A Ga atom (bonded to 4 O; 3.84 Å from the defect) at interstitial H (charge -1; as a hydroxyl; nearest metals Zn at 2.5 Å, In at 2.7 Å, Ga at 2.9 Å, In at 3.0 Å and In at 3.0 Å) in amorphous phase of InGaZnO4 (270 K/ps quench) was studied in HSE06 on r2SCAN geometries (remark: such values missed their lab check; a learned potential made the glass; it may ionize in a larger cell; metals trap two of the electrons, and in HSE06 such forms are almost never as stable as charge +1), where its ⁷¹Ga quadrupolar coupling constant C_Q equals 15.5 MHz.